* Ga₆As₅Sb (Pmm2): GFN1-xTB (tight binding) elastic-constant Debye temperature T_D 266.5 K
* ZrRu₂In (Fm3̄m): DFT-PBEsol elastic-constant Debye temperature T_D 360.7 K
* BaCu₂ (P6/mmm): DFT-PBEsol elastic-constant Debye temperature T_D 211.0 K
* MgSi (Pnma): DFT-PBEsol elastic-constant Debye temperature T_D 448.1 K
* Ti₂TaGe₆ (C222): DFT-PBEsol elastic-constant Debye temperature T_D 475.1 K
* RuB (P6̄m2): DFT-PBEsol elastic-constant Debye temperature T_D 703.0 K
* Sr₂SiO₄ (Fddd): DFT-PBEsol elastic-constant Debye temperature T_D 365.8 K
* CaLaZn₄ (Imm2): DFT-PBEsol elastic-constant Debye temperature T_D 236.9 K